Calculated properties

PBEsol on HSE06 geometries run on Ge, Cr_Ge defect, q = -1, S = 3/2, nearly C_3v, lattice parameters fixed at experimental values (remark: may be spin-contaminated; sensitive to the k-mesh) finished: integrated spin density summed over all Cr sites = 3.21 electrons, integrated spin density summed over all Ge sites = -0.21 electrons